DFT (r2SCAN) predicts that the (1 1 -2) facet of Pt3InSn5 (space group C2/c) has a work function Φ of 4.3 eV. DFT (r2SCAN) gives ZrRhIr2PdAu (space group C2/m) a formation energy per atom of -0.5 eV/atom. DFT (r2SCAN) predicts that MoFeP (space group P-62m) has a maximum magnetic moment on an individual atom of 1.76 μB, a μ0M of 0.00 T, an abs((N_↑ − N_↓)/(N_↑ + N_↓)) at EF of 0.00 % and an energy gain of the FM state over the most stable alternative spin configuration of -51 meV per magnetic atom. DFT (r2SCAN) gives Rb2NaSc7Al8F48 (space group R-3m) a ρ of 2.96 g/cc, an energy relative to the most stable decomposition products of 48 meV per atom and a crystal binding energy relative to isolated atoms of 5.46 eV/atom.